DFT results

Calculations on PbSb2O6-type calcium metaantimonate with r2SCAN yield a bulk modulus of 110 GPa.
Calculations on ScCuBaS<sub>3</sub> (#63) with r2SCAN yield a bulk modulus of 65 GPa.
With r2SCAN, we obtain for double perovskite ReLa<sub>2</sub>LiO<sub>6</sub> a calculated least direct gap of 0.44 eV.
With r2SCAN, we obtain for the (013) surface of NdAu3In3 (Pmmn) a work function of 4.09 eV.
Calculations on the RuLiK<sub>2</sub>H<sub>6</sub>(11-21) surface (#164) with r2SCAN (remark: may be polar) yield a surface energy of 0.33 J/m2.
Calculations on Zn<sub>5</sub>TeSe<sub>4</sub> (#119) with HSE06+D3 yield a volume of 23.2 Å³/atom.
Calculations on CoBaKH<sub>6</sub> (#216) with r2SCAN yield a net moment of 0.00 μB/atom.
With AFQMC on cohesion (against r2SCAN+rVV10), we obtain for InSiAs (#44) a correction by AFQMC to the cohesive energy of -0.09 eV per atom.
With PBEsol, we obtain for PbZrO4 (I41/a) a density of 8.32 g/cm³ and an energy above competing phases of 43 meV/atom.
Calculations on Sr2BeN2 (C2/m) with r2SCAN yield a density of 4.15 g/cm³, an energy above competing phases of 60 meV/atom and a cohesive energy of 4.32 eV/atom.
With r2SCAN, we obtain for the (111) surface of Hf2CoIn (Fm-3m) a surface energy of 1.63 J/m2.
With r2SCAN, we obtain for PdIn2 (Fm-3m) a relative energy of the rutile form of 181 meV per atom.
With HSE06, we obtain for Li5TaO5 (C2/m) a calculated band gap of 5.40 eV.
Calculations on ThCoI (#164) with r2SCAN+rVV10 yield an exfoliation energy of 16.2 meV/Å², a depth of a free layer's highest filled level below the vacuum's of 4.385 eV, a net moment of a free layer of 0 μB per nm², a calculated excess of a free layer's band gap over the crystal's of 0.00 eV and a step in the vacuum level across a free layer of 0.00 eV.
Calculations on PtSbS (#198) (compare: mixture) with PBEsol against the same mixture relaxed again yield an energy in PBEsol above the mixture of its competing phases of 15 meV per atom.
With r2SCAN+U, we obtain for V<sub>2</sub>CuBaO<sub>7</sub> (#62) a bulk modulus of 82 GPa.